Calculated properties

compound & system & method & remark & result \\
\hline
AlN (wurtzite), Ga content 12.5% and La content 12.5% of cation sites & σ = 0, single SQS configuration, Al$_{36}$Ga$_{6}$La$_{6}$N$_{48}$ & r2SCAN+rVV10 & - & density 4.330 g/cm³; effective polar phonon frequency (perpendicular to c) 534 cm-1; effective polar phonon frequency (along c) 488 cm-1 \\
lanthanum–titanium co-doped tetragonal ZrO$_{2}$ (P42/nmc), on 12.5% and 6.25% of cation sites respectively, with 3.12% of O sites vacant as compensation & σ = 0, single SQS configuration, Zr$_{26}$La$_{4}$Ti$_{2}$O$_{62}$ & r2SCAN+rVV10 & the tetragonal cell is distorted, and is tetragonal only on average & density 6.012 g/cm³; effective polar phonon frequency 242 cm-1 \\